We ran rVV10 on S2As2O9 in #14 and found that its electron effective mass is 1.27 electron masses.
When NbAs2 in #12 (C2 starting geometry) is calculated with PET-OMat-S (machine-learned potential), the shear modulus (Hill average) is 69.95 GPa, the Young's modulus (Hill average) is 173.2 GPa, the energy relative to the C2/m structure is 0.00 meV/atom, the Poisson's ratio (Hill average) is 0.238, the longitudinal speed of sound in a polycrystal is 5.303 km/s and the transverse speed of sound in a polycrystal is 3.111 km/s.